Computed values

[PBE] orthorhombic CrO₂Cl₂ in Fmm2: volume = 32.7 Å³/atom